Calculated properties

According to r²SCAN, the point defect H$_\text{i}$ in NiSi$_{2}$ (No. 225) (another low site, H next to 1 Ni, 1.57 Å from the nearest ideal Ni site) has a d$_{min}$(H-Ni) of 1.48 Å.